Simulation summary

Compound, Functional, Result
P-3m1 Cs2PtC2(10-10) on I-4 Cu2ZnSnS4(100), r2SCAN+rVV10, shortest film–substrate distance 3.55 Å
Pnma Sb2Se3(101) on P-43m Cu3NbS4(110), r2SCAN+rVV10, shortest film–substrate distance 2.31 Å
"hexagonal WN(10-10) deposited on hexagonal CuAlO2(10-10), fit 2", r2SCAN+rVV10, shortest film–substrate distance 2.03 Å; interface dipole potential step ΔV 0.871 eV
"tetragonal In(001) deposited on orthorhombic CaSc2O4(001), fit 2", r2SCAN+rVV10, shortest film–substrate distance 2.20 Å; interface dipole potential step ΔV 0.886 eV
Fm-3m Al(110) on R3m CsGeI3(11-20), r2SCAN+rVV10, shortest film–substrate distance 2.80 Å; interface dipole potential step ΔV 0.153 eV
Cmcm CrB(010) on P-4m2 InGaP2(100) [zincblende (110)], r2SCAN+rVV10, shortest film–substrate distance 2.15 Å; interface dipole potential step ΔV -0.249 eV
orthorhombic Ni2Si(001) deposited on cubic YNiSb(110), r2SCAN+rVV10, shortest film–substrate distance 2.29 Å; interface dipole potential step ΔV 1.14 eV
orthorhombic HfTe5(010) deposited on cubic Rb2O(111), r2SCAN+rVV10, shortest film–substrate distance 3.63 Å; interface dipole potential step ΔV 3.10 eV
"monoclinic Pt6Si5(001) deposited on cubic BeS(110), fit 3", r2SCAN+rVV10, shortest film–substrate distance 2.20 Å; interface dipole potential step ΔV 0.265 eV
cubic ThP(100) deposited on cubic MgSe(100), r2SCAN+rVV10, shortest film–substrate distance 2.83 Å; interface dipole potential step ΔV -0.264 eV
tetragonal NbPd3(112) deposited on cubic BAs(110), r2SCAN+rVV10, shortest film–substrate distance 2.14 Å; interface dipole potential step ΔV -0.00875 eV
cubic Sc3InN(100) deposited on tetragonal Cu2CdSnTe4(001), r2SCAN+rVV10, shortest film–substrate distance 2.06 Å; interface dipole potential step ΔV -1.48 eV
cubic Nb(110) deposited on tetragonal CuBS2(101), r2SCAN+rVV10, shortest film–substrate distance 2.39 Å; interface dipole potential step ΔV 0.524 eV
hexagonal LiNbO2(0001) deposited on SiO2(101) (P4_12_12), r2SCAN+rVV10, shortest film–substrate distance 1.85 Å; interface dipole potential step ΔV -6.17 eV
P6/mmm TaB2(10-12) on P63/mmc GaSe(0001), r2SCAN+rVV10, shortest film–substrate distance 2.58 Å; interface dipole potential step ΔV -0.478 eV
rhombohedral Pd20Te7(01-12) deposited on cubic SrF2(110), r2SCAN+rVV10, shortest film–substrate distance 2.28 Å; interface dipole potential step ΔV 0.950 eV
cubic Pt(111) deposited on trigonal AlAsO4(0001), r2SCAN+rVV10, shortest film–substrate distance 2.08 Å; interface dipole potential step ΔV 0.798 eV
"hexagonal Hf(0001) deposited on tetragonal SrWO4(001), fit 2", r2SCAN+rVV10, shortest film–substrate distance 2.04 Å; interface dipole potential step ΔV 1.52 eV
cubic Au(100) deposited on monoclinic Al2O3(100), r2SCAN+rVV10, shortest film–substrate distance 2.83 Å; interface dipole potential step ΔV 0.953 eV
hexagonal C(0001) deposited on monoclinic ScNbO4(010), r2SCAN+rVV10, shortest film–substrate distance 2.99 Å; interface dipole potential step ΔV -0.262 eV
Pm-3m BaMoO3(100) on P4mm PbTiO3(100), r2SCAN+rVV10, shortest film–substrate distance 1.98 Å; interface dipole potential step ΔV -2.50 eV
cubic InTe(110) deposited on monoclinic TlAsS2(001), r2SCAN+rVV10, shortest film–substrate distance 2.69 Å; interface dipole potential step ΔV 0.811 eV
hexagonal Zr(0001) deposited on rhombohedral BaSnF6(01-12), r2SCAN+rVV10, shortest film–substrate distance 2.10 Å; interface dipole potential step ΔV 0.589 eV
cubic Na(110) deposited on hexagonal K3P(10-10), r2SCAN+rVV10, shortest film–substrate distance 2.83 Å; interface dipole potential step ΔV 0.912 eV